Sn2Ge2SSe3 in Pm, +1.2% uniaxial strain along [100] by rev-vdW-DF2 → ΔE vs. the undeformed cell 0.183 meV per atom, uniaxial normal stress (compression negative) 0.274 GPa
tetragonal perovskite RuSrO3 in I4/mcm, +1% biaxial strain in the (001) plane by MACE-MPA-0 (machine-learned potential) → ΔE vs. the undeformed cell 1.312 meV per atom, ⟨σ∥⟩ (tension positive) 1.670 GPa
SnTiPb2O6 in I4mm, -0.5% biaxial strain in the (001) plane by PBEsol → ΔE vs. the undeformed cell 0.529 meV per atom, ⟨σ∥⟩ (tension positive) -1.212 GPa
KTaO3 in Pm-3m, -3.6% biaxial strain in the (001) plane, other dimensions held by PET-OMat-S (machine-learned potential) → ΔE vs. the undeformed cell 58.03 meV per atom, ⟨σ∥⟩ (tension positive) -21.91 GPa
CdMgTe2 in P-4m2, -1.2% uniaxial strain along [001] by PBEsol → ΔE vs. the undeformed cell 0.344 meV per atom, uniaxial normal stress (compression negative) -0.247 GPa
Ti3HfO8 in Immm, +2% uniaxial strain along [010] by GFN1-xTB (tight binding) → ΔE vs. the undeformed cell 2.800 meV per atom, uniaxial normal stress (compression negative) 4.510 GPa
Co6WTa in P-6m2, -3% uniaxial strain along [0001], other dimensions held by PET-OMat-S (machine-learned potential) → ΔE vs. the undeformed cell 16.02 meV per atom, uniaxial normal stress (compression negative) -15.16 GPa
fcc Li, +1% biaxial strain in the (111) plane by MEAM (force field) → ΔE vs. the undeformed cell 0.375 meV per atom, ⟨σ∥⟩ (tension positive) 0.277 GPa
h-ScN in P6_3/mmc, -3% uniaxial strain along [0001], other dimensions held by AM05 (remark: doubtful: it includes the strain energy of another functional's geometry) → ΔE vs. the undeformed cell 18.80 meV per atom
MoO3 in Cmcm, -1.2% uniaxial strain along [001] by rev-vdW-DF2 → ΔE vs. the undeformed cell 1.442 meV per atom, uniaxial normal stress (compression negative) -3.018 GPa
Pd3As2Se2 in C2/m, +5.4% shear strain between [010] and [001] by MACE-MPA-0 (machine-learned potential) → ΔE vs. the undeformed cell 1.865 meV per atom, shear stress component 0.563 GPa
TiZr2GeO8 in Cm, +3% biaxial strain in the (100) plane, other dimensions held by PET-OMAD-S (machine-learned potential) → ΔE vs. the undeformed cell 21.77 meV per atom, ⟨σ∥⟩ (tension positive) 8.210 GPa
Na2HPO4 in P21, +0.5% uniaxial strain along [010] by PBEsol → ΔE vs. the undeformed cell 0.041 meV per atom, uniaxial normal stress (compression negative) 0.315 GPa
Sc2La3N5 in C2/m, +1.5% biaxial strain in the (001) plane by PBEsol → ΔE vs. the undeformed cell 5.773 meV per atom, ⟨σ∥⟩ (tension positive) 4.072 GPa
Ga6As3PSb2 in P1, +3% biaxial strain in the (001) plane, other dimensions held by PBEsol → ΔE vs. the undeformed cell 19.03 meV per atom, ⟨σ∥⟩ (tension positive) 4.110 GPa
AlSc2InN4 in P-4m2, -0.75% uniaxial strain along [100] by PBE → ΔE vs. the undeformed cell 0.377 meV per atom, uniaxial normal stress (compression negative) -1.110 GPa
V2Ti3N5 in R-3m, +3% uniaxial strain along [0001] by PET-OMAD-S (machine-learned potential) → ΔE vs. the undeformed cell 7.082 meV per atom, uniaxial normal stress (compression negative) 8.456 GPa
TiSi2O6 in C222, +1% biaxial strain in the (001) plane by PET-OMat-S+D3(BJ) (machine-learned potential) → ΔE vs. the undeformed cell 0.998 meV per atom, ⟨σ∥⟩ (tension positive) 1.024 GPa
ZnMgO2 in R-3m, -1.6% biaxial strain in the (0001) plane by rigid-ion Morse (force field) → ΔE vs. the undeformed cell 5.744 meV per atom, ⟨σ∥⟩ (tension positive) -6.353 GPa
HfSi5N8 in I-4, +1.6% uniaxial strain along [001], other dimensions held by PBEsol → ΔE vs. the undeformed cell 2.036 meV per atom, uniaxial normal stress (compression negative) 4.139 GPa
NiCoMn2Sb2 in R3m, -1.6% biaxial strain in the (11-20) plane by MACE-MPA-0 (machine-learned potential) → ΔE vs. the undeformed cell 6.181 meV per atom, ⟨σ∥⟩ (tension positive) -3.755 GPa
GeS2, 2D form, +1.5% uniaxial strain in its plane, at right angles to a shortest lattice vector by r2SCAN → ΔE vs. the undeformed cell 2.318 meV per atom, uniaxial membrane stress (negative in compression) 1.260 N/m
W2SSe3 in P3m1, +1% uniaxial strain along [1-100], other dimensions held by PBE+D3(BJ) → ΔE vs. the undeformed cell 0.970 meV per atom, uniaxial normal stress (compression negative) 1.934 GPa
orthorhombic PbCsBr3, +1.2% biaxial strain in the (001) plane by PBEsol → ΔE vs. the undeformed cell 0.827 meV per atom, ⟨σ∥⟩ (tension positive) 0.311 GPa